Simulation summary

[r2SCAN] amorphous gallium zinc oxide with an atomic Ga:Zn ratio of 1:1, Zn atom (bonded to 4 O; 3.35 Å from the defect) at interstitial H (charge -1; as a hydroxyl; nearest metals Ga at 2.5 Å, Ga at 2.6 Å, Zn at 2.6 Å, Zn at 2.9 Å and Zn at 3.4 Å) (remark: not checked against measurements; a learned potential made the glass; metals trap two of the electrons; includes a lasting rearrangement of the glass; without the cell's charged background, about 0.2 eV higher per unit of positive charge; with the core hole its sign may differ): initial-state contribution to the Zn 1s binding energy shift from the average over Zn atoms in the defect-free film = -0.20 eV, defect-induced initial-state shift in the Zn 1s binding energy of the same atom = 0.02 eV
[PBEsol ΔSCF on r2SCAN+rVV10 geometries] bare Ta(110), C atom (in C6H18N3Si; bonded to 3 H and N; 5.1 Å above the adsorbate-free surface's top heavy atom; one of 5 alike) of reacted SiH(NMe2)3 (split into C6H18N3Si (on Ta) and H (on Ta)), coverage 0.81 per nm² (remark: its lab check passed, but had no case like this; other products may be lower; the hole is probably overscreened in this small cell; a charge-transfer final state, so the main line may lie higher): C 1s core-level binding energy (CLBE, Fermi-level reference, aligned to one measured peak) = 286.21 eV
[r2SCAN+rVV10] hydrogenated a-SiCN containing 21 atom % H (Si46N32C26H28 supercell), reaction Si-H + H2 → Si-H + H2 of one molecule with one Si-H bond, lowest found in a search over such bonds (remark: this method missed its lab check on reaction energies; the glass is a bond-switching model; this glass's gap and easiest reactions may be those of defects; an exchange, so it measures only a rearrangement of the glass): overall reaction energy from the separated molecule and glass to the reacted glass and gaseous by-product (negative if exothermic) = 0.00 eV
[r2SCAN molecular dynamics] F/W(110) at a coverage of 7.1 atoms/nm², recoil ejection of WF from the surface, kick along the outward normal to the group WF as a whole with ligands that it shared with its neighbours, which has 10 W-W, 1 W-F and 1 F-W bonds to the surface and whose W lies 1.55 Å below the highest atom, 0.85 nm² cell at 0 K (remark: not checked against measurements): estimated outward kinetic energy of the ejected WF after a recoil of 11.99 eV = 0.07 eV, estimated outward kinetic energy of the ejected WF after a recoil of 12.9 eV = 0.99 eV, estimated outward kinetic energy of the ejected WF after a recoil of 14 eV = 1.88 eV
[harmonic transition-state theory on RPBE//rev-vdW-DF2] reaction Ni(CH3N(CH3)CH2C(CH3)O)(dmap)* → Ni(dmap)* + CH3N(CH3)CH2C(CH3)O* on Ni/Si-terminated NiSi(010) (axes b < a < c), dmap: 1-dimethylamino-2-propoxide (remark: the saddle has no imaginary mode on a rigid slab; the surface itself rearranges; may include a sideways shift of the top layer, which this method favours; an earlier saddle may be higher): log10(k_1/s⁻¹), forward step, T = 200 °C = 13.0, log10(k_1/s⁻¹), forward step, T = 300 °C = 13.1, log10(k_1/s⁻¹), forward step, T = 400 °C = 13.1
[RPBE//rev-vdW-DF2] reaction RuCp2(g) + 45/4 O2(g) → Ru(s) + 10 CO2(g) + 5/2 H2(g) + 5/2 H2O(g) (remark: this method missed its lab check, putting depositions too far uphill): E_elec(products) − E_elec(reactants) = -45.90 eV, reaction free energy ΔG(T = 200 °C, p_i = 1 bar for each gas) = -47.44 eV, reaction free energy ΔG(T = 300 °C, p_i = 1 bar for each gas) = -47.75 eV, reaction free energy ΔG(T = 400 °C, p_i = 1 bar for each gas) = -48.07 eV
[HSE06] ordered Ga0.75Al0.25P in P-43m, no. 215, manganese on the aluminum site, an ordered alloy (remark: this method missed its lab check on levels): emission linewidth at 300 K for electron capture by the 0 charge state = 0.26 eV
[PBEsol on HSE06 geometries] monoclinic Ga2O3, complex formed by indium on the gallium site and calcium on the gallium site, charge +1, spin 1, on the Ga site with 6 O at a mean 2.00 Å and the Ga site with 6 O at a mean 2.00 Å, about C1 symmetry, nucleus: Ga with 4 O at 1.80 to 1.90 Å, 3.88 Å from the atom with the most spin: ⁶⁹Ga quadrupole coupling constant = 26.4 MHz, Voronoi spin population of the atom = -0.003 electrons
[RPBE//rev-vdW-DF2] reaction Ni(s) + H2O2(g) → NiO(s) + H2O(g) (remark: not checked against measurements): E_elec(products) − E_elec(reactants) = -2.17 eV, reaction free energy ΔG(T = 200 °C, p_i = 1 bar for each gas) = -2.10 eV, reaction free energy ΔG(T = 300 °C, p_i = 1 bar for each gas) = -2.08 eV, reaction free energy ΔG(T = 400 °C, p_i = 1 bar for each gas) = -2.07 eV
[HSE06 on r2SCAN geometries] amorphous In-Ga-Zn oxide (In:Ga:Zn = 3:2:1), Zn atom (neighbours O at 1.92, 1.92, 2.03 and 2.23 Å; nearest metal In at 3.08 Å; 2.61 Å from the defect) at an O vacancy (charge +2; the missing O was bonded to 1 In, 1 Ga and 2 Zn; nearest metals In at 2.2 Å, Zn at 2.3 Å, Ga at 2.5 Å, Zn at 2.6 Å and In at 3.6 Å) (remark: such values missed their lab check; a learned potential made the glass; includes a lasting rearrangement of the glass): ⁶⁷Zn quadrupolar coupling constant C_Q = 43.3 MHz, quadrupolar asymmetry = 0.77
[harmonic transition-state theory on RPBE//rev-vdW-DF2] the reaction Rh(C2H4)2(acac)* → Rh(C2H4)2* + acac* on Rh(100), acac: acetylacetonate (remark: DFT didn't follow the whole path): log10(k_1/s⁻¹), forward step, T = 200 °C = 8.6, log10(k_1/s⁻¹), forward step, T = 300 °C = 9.5, log10(k_1/s⁻¹), forward step, T = 400 °C = 10.2, 300 °C reverse rate constant per site at unit coverages, log10(k/s⁻¹) = -0.2, log10 of the probability of reaction per surface impingement from the gas at 300 °C = -9.4
[ωB97M-V//ωB97X-D3(BJ)] reactant complex of the gas-phase protolysis MoCp2Cl2 + CH3OH → Mo(CH3O)Cp2Cl + HCl, singlet (remark: not checked against measurements): enthalpy minus the summed enthalpies of the isolated reactants, all at 298 K = -41.4 kJ mol⁻¹
[PBEsol on HSE06 geometries] rutile SnO2, scandium on the tin site, charge 0, spin 1/2, about Cs symmetry, nucleus: Sn with 6 O at 2.01 to 2.18 Å, 2.18 Å from the atom with the most spin: Voronoi spin population of the atom = -0.005 electrons
[RPBE on r2SCAN+rVV10 geometries] MFM capacitor at V = 0 (film: Pca21 Hf0.5Zr0.5O2 (001), both electrodes: IrO2 (100) with O termination), 8 cation planes thick, ordered alloy, rutile IrO2 strained to fit the film, abrupt single-domain model, polarization counted from cubic fluorite, with 1/2 O removed and 1/2 F added for each outermost cation at its top interface (remark: not checked against measurements; an electrode reconstructed): average electron barrier of the two contacts, poled up minus poled down = 0.56 eV, energy difference between polarization states (up minus down) = 0.23 J m-2
[r2SCAN molecular dynamics] BN in F-43m, no. 216, boron recoil atom, bonded to 4 N, 184-atom cell at 0 K, kicked along [1 1 0.17], 28° from pointing at a bonded neighbour, on a line that passes 0.3 Å from the B atom 2.5 Å ahead (remark: not checked against measurements): minimum recoil energy to leave any persistent lattice defect = 49.1 eV, displacement threshold energy E_d for creating a Frenkel pair of any atom = 49.1 eV
[r2SCAN on HSE06 geometries] Si, copper at an interstitial site, charge 0, spin 1/2, about Td symmetry, nucleus: Si with 4 Si at 2.36 Å, 7.09 Å from the atom with the most spin, mean of 12 alike (remark: probably depends on the cell's size): Voronoi spin population of the atom = 0.004 electrons
[HSE06-D3(BJ)//r2SCAN+rVV10] otherwise clean 2×1 surface of fully strained Si0.5Ge0.5(001) on Si, in-plane strain −2.0%, reaction AsH* → As* + H* (decomposition of an adsorbed fragment; the group's H moves to a surface Si atom that is two bonds from its site) bridging the two atoms of one dimer (Si and Si), 2.36 nm² cell (remark: r2SCAN+rVV10 missed its lab check on barriers; one random arrangement of the alloy): activation energy E_a = 0.76 eV, reverse barrier = 0.74 eV
[PBEsol on HSE06 geometries] baddeleyite (ZrO2), complex formed by nitrogen on the oxygen site and lanthanum on the zirconium site, charge +3, spin 1/2, on the O site with 3 Zr at a mean 2.09 Å, about C1 symmetry, nucleus: Zr with 7 O at 2.02 to 2.30 Å and 1 N at 2.58 Å, 2.58 Å from the atom with the most spin (remark: the isotropic part is numerically unsure by about 3 MHz; the isotropic part lacks core polarization): isotropic ⁹¹Zr HFCC = -15.2 MHz
[r2SCAN] α-Al2O3 in R-3c, Cl on O's site next to Zr on Al's site, in its lowest form at each charge (remark: the spin is unsure; the supercell may bias an open shell's anisotropy; not checked against measurements): biaxial strain coefficient of the formation energy, (001) plane, tensile strain positive, charge state q = 0 = -672 meV/%, strain sensitivity of the defect formation energy under [100] uniaxial tensile stress, signed minimum over orientations (q = 0) = -256 meV/%, maximum ∂E_form/∂ε over orientations, uniaxial tension along [100] with lateral relaxation, charge state 0 = -213 meV/%
[RPBE//r2SCAN+rVV10] solid CdF2 in Fm-3m, etch reaction CdF2(s) + 2 HCOOH(g) → Cd(HCOO)2(g) + 2 HF(g) (remark: only r2SCAN+rVV10 has a lab check's verdict): overall reaction energy per atom removed = 1.01 eV
[all-electron r2SCAN ΔSCF on r2SCAN+rVV10 geometries] gaseous methanethiol (MeSH), C atom (bonded to 3 H and S), isolated molecule: ΔBE(C 1s) vs. gas-phase CH4 (reference C bonded to 4 H) = 0.75 eV
[r2SCAN on PBEsol geometries] TiSi2 in Fddd, no. 70, rhenium atoms randomly occupying titanium lattice sites, 11.9 per 100 lattice sites, or 36% of the Ti sites: N(E_F) = 0.32 states/(eV atom)
[HSE06 on r2SCAN+rVV10 geometries] wurtzite Al0.75Sc0.25N with Hf on 6.25% of the cation sites and compensating vacancies on 2.08% of the cation sites, (0001) film at 0% biaxial strain, one quasi-random Al32Sc12Hf3N48 cell, lowest unconstrained path found for polarization reversal in 48 formula units: calculated VBM–CBM gap (at the transition state) = 3.70 eV
[LC-ωPBE-D3(BJ)/SMD//B3LYP-D4] aqueous cleavage of the Sn-O bond of Sn(CH3)(OH)2-OSn(OH)2CH3 (a cluster model of a tin-oxo resist) by oxalic acid, 3 further explicit waters, etchant at 1 mol/L, a path on which the metal first binds the new group (remark: this method missed its lab check; includes the metal's uptake of water; the metal may hold too few waters; forms with a further bridge, which can be much lower, were left out): ΔG_RC relative to isolated reactants (T = 25 °C) = -36.9 kJ mol⁻¹, Gibbs free energy of the first transition state (Sn-O bond formation) relative to the separated reactants at 25 °C = -8.9 kJ mol⁻¹, free energy of intermediate 1 (bond not yet cleaved, new ligand other than water bound to the metal) at 25 °C with respect to the separated reactants = -40.3 kJ mol⁻¹, Gibbs free energy change at 25 °C from the separated reactants to the second intermediate, with the bond intact and a new non-water ligand on the metal center = -85.8 kJ mol⁻¹, free energy of the third transition state (Sn-O bond breaking) with respect to the isolated reactants at 25 °C = -52.5 kJ mol⁻¹, ΔG of the product complex vs. separated reactants (25 °C) = -68.7 kJ mol⁻¹
[HSE06] MgO, complex formed by a missing magnesium atom and aluminum on the magnesium site, charge +1, spin 1, about C2v symmetry, nucleus: O with 5 Mg at 2.14 to 2.23 Å, with the most spin, mean of 2 alike: ¹⁷O A-tensor eigenvalue of smallest magnitude = 35.8 MHz, oxygen-17 hyperfine interaction tensor eigenvalue with the middle absolute value = 35.9 MHz, largest-magnitude principal value of the ¹⁷O hyperfine tensor = -142 MHz, A_iso^core(¹⁷O) = 49.6 MHz
[ωB97X-D3(BJ) (ωB97X-V for some structures)] intermediate in the gas-phase formation of CoH3(PF3)3 from CoH(PF3)3 and H2 via oxidative addition, singlet, with both the old and the new bonds: S − S(separated reactants) at 298 K and 1 bar = -123.6 J/(mol K)
[r2SCAN+rVV10] amorphous HfO2 with 6.7 OH/nm², band of the O-H stretch of hydrogen-bonded OH bonded to two Hf (one mode per cell) at the reacting site before the step O-H* + SiMe3(NMe2) → O-SiMe3* + HNMe2, 1.2 nm² cell (remark: one small patch, and a learned potential made the glass): mean length of the bonds involved in the stretch = 0.978 Å, longitudinal interatomic force constant (Cartesian IFC) of the bond = 43.0 eV/Å², H···O hydrogen-bond length = 2.18 Å
[HSE06+D3(BJ)] S_O near the a-HfO2/monolayer WS2 interface, 6.0 Å into the amorphous HfO2 from interface 1, at a site bonded to 3 Hf, Fermi level at the VBM of monolayer WS2, against orthorhombic S8 and O2 molecules (remark: one site in one model; not checked against measurements): E^f (q = +2) = 1.99 eV, E^f (q = +1) = 3.20 eV, E^f (q = 0) = 3.18 eV
[HSE06 on r2SCAN geometries] amorphous In-Ga-Zn oxide (In:Ga:Zn = 10:1:1), In atom (neighbours O at 2.01, 2.05, 2.09 and 2.09 Å; nearest metal In at 3.27 Å; 6.77 Å from the defect) at an O vacancy holding one H (charge 0; as H on metal; the missing O was bonded to 2 In and 1 Ga; nearest metals Ga at 2.1 Å, In at 2.4 Å, In at 2.8 Å, In at 3.2 Å and In at 3.5 Å) (remark: a learned potential made the glass; it may ionize in a larger cell; this form is never the stable one in HSE06): s-orbital spin population in the atom's PAW sphere = 0.006 electrons, l = 1 projected spin population in the atom's PAW augmentation sphere = 0.004 electrons, atomic d spin population ρ_d within the PAW radius = 0.001 electrons
[HISS] an O vacancy near the interface of amorphous SiO2 on β-Ga2O3(-201), 1.0 Å into the β-Ga2O3 from interface 1, at a site bonded to 3 Ga (remark: one site in one model; the same calculation in HSE06 missed its lab check): U_eff = E(q+1) + E(q−1) − 2E(q) at q = +1 = -0.32 eV
[transition-state theory with Eckart tunneling on PW6B95-D3(BJ)//ωB97X-D3(BJ)] vapor-phase ligand metathesis of Ti(CH3)Cl3 with SiH(CH3)3 giving TiHCl3 and Si(CH3)4 (remark: not checked against measurements): base-10 logarithm of the limiting high-pressure rate constant k_∞ in cm³ molecule⁻¹ s⁻¹ at 100 °C = -31.3, base-10 logarithm of the limiting high-pressure rate constant k_∞ in cm³ molecule⁻¹ s⁻¹ at 200 °C = -28.1, base-10 logarithm of the limiting high-pressure rate constant k_∞ in cm³ molecule⁻¹ s⁻¹ at 300 °C = -25.9, base-10 logarithm of the limiting high-pressure rate constant k_∞ in cm³ molecule⁻¹ s⁻¹ at 400 °C = -24.4
[HSE06] V_O–2F complex near the Si4O5N2/Si(001) interface, 0.3 Å into the amorphous Si4O5N2 from interface 1 (remark: one site in one model; its depth differs with its charge): total spin magnetization in charge state +1 = 1 μ_B, Hirshfeld spin on the main spin-bearing atom, Si, q = +1 = 0.52 μ_B